Simulation summary

| Crystal | Case | Method | Remark | E_a,rev (from separately adsorbed products) [eV] |
|---|---|---|---|---|
| Si2H6(ads) → SiH3SiH2(ads) + H(ads) on Mo(110) at a F precoverage of 7.1 nm⁻² | in-plane cell area 1.12 nm² | rev-vdW-DF2 | this method missed its lab check on clean surfaces' barriers; the layer rearranges into a higher form than its reference, and a lower one may exist; an adsorbate has partly split | 0.21 |
| elementary step MoCl* → Mo* + Cl* on the Si-terminated Mo3Si(110) surface bearing 5.9 pre-adsorbed Si per nm² | in-plane cell area 1.35 nm² | optB88-vdW//rev-vdW-DF2 | the same calculation in rev-vdW-DF2 missed its lab check on clean surfaces' barriers; the surface itself rearranges; the products may have a lower form, or attract; the top lies below the separated reactants or products | -0.04 |
| the reaction SiH4* → SiH3* + H* on Ni-terminated δ-Ni2Si(100) (axes b < a < c) precovered with 2.9 PF3 per nm² | 1.05 nm² cell | RPBE//rev-vdW-DF2 | the layer rearranges into a higher form than its reference, and a lower one may exist | 0.25 |
| the reaction SiH3Cl* → SiH2Cl* + H* on Co/Si-terminated CoSi(100) precovered with 3.2 Me-amd per nm² | 1.56 nm² cell, Me-amd: N,N'-dimethylacetamidinate | RPBE//rev-vdW-DF2 | the layer rearranges into a lower form than its reference; the layer has a lower arrangement that the search missed; the surface itself rearranges; the layer rearranges into a higher form than its reference, and a lower one may exist | 0.70 |
| bond cleavage in WOF* forming WF* + O* on Si-terminated tetragonal WSi2(112) after preadsorption of 9.6 O atoms nm⁻² | in-plane cell area 1.24 nm² | RPBE//rev-vdW-DF2 | the surface itself rearranges; the layer rearranges into a lower form than its reference; an adsorbed state may be short-lived; the layer has a lower arrangement that the search missed; the barrier may be too high, as the path starts above the reactants' lowest state; the saddle has no imaginary mode on a rigid slab; the layer rearranges into a higher form than its reference, and a lower one may exist; the search may have missed a lower arrangement of the layer; may include a further rebuilding of the surface; the barrier may be too low, as DFT didn't follow the whole path | 1.93 |